Calculated properties

Crystal  Symmetry  Case  Theory  Result
YFeO2  R-3m  -  r²SCAN+U  calculated VBM–CBM gap 0.64 eV
TlCuMnS2  Cc, no. 9  -  r²SCANh  r2SCANh band gap 2.01 eV
NiCoFeO4  Imma, no. 74  -  r²SCAN+U  ρ 5.73 g/cc; decomposition energy ΔE_d (compound minus competing phases) 9 meV atom⁻¹
Zn2PdO3  P2/m, no. 10  -  DFT (r2SCAN)  K_0 108 GPa
LiBO2  Pna21  -  the Bethe-Salpeter equation (on r²SCAN's bands)  lowest singlet exciton binding energy from the Bethe–Salpeter equation 1.429 eV; E(first bright exciton) − E(S_1) 195 meV; energy of the first non-dark singlet exciton relative to the lowest singlet 195 meV; exciton singlet–triplet splitting 249.5 meV
AgCrTe2  R3m, no. 160  -  r²SCAN+rVV10  cell volume per atom 25.8 Å^3/atom
Ca2TiTaO6  P2_1/m, no. 11  -  r²SCAN+U  net magnetization 0.00 μ_B/atom
Rb2VCl6  I4/mmm, no. 139  bands: r2scan, kelvin: 600  r²SCAN+DMFT on the frontier bands at 600 K  instantaneous local magnetic moment along one axis from DMFT on the frontier bands 1 μB